crystal	space group	method	result
tetragonal YSi5	I4/mmm, tetragonal	r2SCAN	heat of formation -0.07 eV per atom
cubic Ti3Ge	Fm-3m, cubic	r2SCAN	crystallographic density D_x 5.63 g/cm3; E_coh 4.80 eV per atom; Fermi-level density of states 0.437 per eV per atom
Bi2SnO6	P-31c	HSE06	theoretical minimum vertical gap between the valence and conduction bands 2.54 eV
tetragonal NbAu2BaS4	I4/mmm, tetragonal	r2SCAN	volume 27.9 Å3/atom
monoclinic ordered In0.5Ga0.5O	P21/m, monoclinic	r2SCAN	crystallographic density D_x 6.33 g/cm3; formation energy ΔE_cp relative to the most competing phases 37 meV atom⁻¹; E_coh 4.38 eV per atom; Fermi-level density of states 0.08 per eV per atom
TaMo2C2	Pnma	r2SCAN	crystallographic density D_x 11.05 g/cm3; formation energy ΔE_cp relative to the most competing phases 18 meV atom⁻¹; E_coh 7.23 eV per atom; Fermi-level density of states 0.42 per eV per atom
orthorhombic FeVP	Pnma, orthorhombic	r2SCAN	volume 11.3 Å3/atom
ZnBeWMoN4	R3m	r2SCAN	shear modulus 152 GPa; Young's modulus E 387 GPa
Y2(BF4)F5	P21/m	r²SCAN+rVV10	crystallographic density D_x 3.98 g/cm3; formation energy ΔE_cp relative to the most competing phases 81 meV atom⁻¹; E_coh 5.87 eV per atom
CuMoO4	Cmcm	r2SCAN	net magnetic moment μ 0.00 Bohr magnetons per atom
tetragonal Fe6MoTa2	I41/amd, tetragonal	r2SCAN	compression modulus 193 GPa
(10-11) hexagonal Cu3P surface	-	r²SCAN+rVV10	surface formation energy 1.18 J/m2
Ga2RuO6	C2/m	r2SCAN	theoretical electronic band gap 0.20 eV
orthorhombic ordered K0.25Na0.5Li0.25Ge0.5Si0.5	Pnma, orthorhombic	r2SCAN	volume 24.8 Å3/atom
triclinic CuSeS3	P1, triclinic	r²SCAN+rVV10	volume 22.6 Å3/atom
Ni2FeF7	C2/c	r²SCAN+U	heat of formation -2.41 eV per atom